Compound; Symmetry; System; Method; Remark; Electron work function [eV]
Ti2Rh4Ni2B; I4/mmm; (101)-oriented surface, d_slab = 4.4 Å; DFT (PBEsol); -; 5.19
PtPdTe2Se2; P2_1/c; (010)-oriented surface, d_slab = 16.3 Å; DFT (LDA); -; 5.16
Zr2SSe2Te; Cm; freestanding sheet, 1L; rVV10; doubtful; 5.19
Ag3Cu; P4/nmm; (100) surface, 8.5 Å film; DFT (r2SCAN); -; 4.23
GdPtSi; -; (110) slab, around 7 Å in thickness; hybrid DFT (HSE06); -; 3.84
NbCu2; I4/mmm; (100)-oriented surface, d_slab = 8.1 Å; DFT (LDA); -; 4.56
ZrNiSi; P4/nmm; (001)-oriented surface, d_slab = 19.0 Å; DFT (LDA); -; 3.33
Zr3Co2PdAl3; P-62m; (10-10) surface, 18.0 Å film; DFT (PBEsol); -; 3.83
TiMnPtAl; F-43m; (110)-oriented surface, d_slab = 8.5 Å; DFT (r2SCAN); doubtful: the run may have ended in a false, metastable or unconverged electronic or spin state; 4.49
Mn2Au3Al; P4mm; (110)-oriented surface, d_slab = 4.8 Å; DFT (PBEsol); -; 4.76
Co3PtPd; R3m; (11-20) surface, 9.2 Å film; DFT (r2SCAN); -; 4.59
SrGa2Al; Pnma; (001)-oriented surface, d_slab = 17.2 Å; DFT (r2SCAN); -; 3.53
Ca3Ga4Si2; C2/m; (001)-oriented surface, d_slab = 16.5 Å; DFT (PBEsol); -; 3.79
Hf5Rh4Zn; P4/mmm; (101) surface, 12.9 Å film; HISS; -; 4.09
MnNi3; I4/mmm; (100) surface, 3.5 Å film; DFT (PBEsol); -; 4.73
NiAgCu2; R3m; (11-20)-oriented surface, d_slab = 7.9 Å; hybrid DFT (HSE06); doubtful; 4.13
Ca6NiSb2; P-62m; (10-10)-oriented surface, d_slab = 14.2 Å; DFT (PBEsol); -; 2.84
YbH2O2Cl; P2_1/m; (010)-oriented surface, d_slab = 3.5 Å; DFT (PBEsol); -; 6.41
HfCrRuAl; F-43m; (110)-oriented surface, d_slab = 11.0 Å; mBEEF; -; 4.45
Zr3Pt3ZnAl2; Amm2; (010)-oriented surface, d_slab = 18.3 Å; HSEsol+SOC; -; 4.03
Fe3Pt2Pd; -; (101) slab, thickness ≈ 10 Å, indexed as {301} in the underlying tetragonal cell, Mn substituted for the outermost Pt; DFT (PBEsol); -; 4.26
FeTi2Si2; P4/mbm; (100)-oriented surface, d_slab = 12.0 Å; r²SCAN+rVV10; doubtful; 4.10
PtTa2S6; C2/m; freestanding sheet, 1L; rVV10; -; 5.66
Fe2Co3Ge; P-3m1; (10-10)-oriented surface, d_slab = 13.8 Å; HISS; -; 3.72
TeSe2; -; gallium dopant on a tellurium site in a sheet, 1 of 16 replaced; DFT (PBEsol); -; 5.53
Sr2PdAuIn4; Amm2; (010) surface, 11.4 Å film; BEEF-vdW; -; 3.73
D019 Ti3Sn; P6_3/mmc; (10-11)-oriented surface, d_slab = 3.4 Å; HISS; -; 3.83
PtB; -; (11-20) film, about 9 Å thick, with Pd for the outermost Pt; hybrid DFT (HSE06); -; 4.67
Sc6Se2S3; C2/m; (010)-oriented surface, d_slab = 16.4 Å; r²SCAN+D3(BJ); -; 3.29
PuAl4; Imma; (100)-oriented surface, d_slab = 8.8 Å; DFT (PBEsol); not the ground state; 3.71
TiNb; P4/mmm; (110) surface, 9.7 Å film; SOGGA; -; 4.73
V2WSi6; C222; (001)-oriented surface, d_slab = 12.7 Å; DFT (PBEsol); -; 4.19